{"formula": "monoclinic (P21/c) ZrO2 with Se on 1.56% of the anion sites", "case": "unstrained Zr₃₂O₆₃Se supercell", "xc": "r2SCAN+rVV10", "εr^S (static, mean)": 20.8, "ε_min^S (static, smallest principal value)": 17.0, "intermediate principal value of the clamped static dielectric tensor": 21.7, "ε_max^S (static, largest principal value)": 23.8}
{"formula": "amorphous 2:1:1 indium-gallium-zinc oxide", "case": "O atom (bonded to 2 In and 1 Zn; to 3 In and 1 Zn without the defect; 3.07 Å from the defect) at an O vacancy holding two H (charge 0; as two H on metals; the missing O was bonded to 4 In; nearest metals In at 1.9 Å, In at 2.4 Å, In at 2.6 Å, In at 3.5 Å and In at 3.6 Å)", "xc": "r2SCAN meta-GGA", "remark": "not checked against measurements; a learned potential made the glass; includes a lasting rearrangement of the glass; with the core hole its sign may differ", "initial-state chemical shift of the O 1s binding energy from its mean in the defect-free film [eV]": -0.27, "ΔEB(O 1s, initial state) with respect to the same site in the defect-free cell [eV]": -0.10}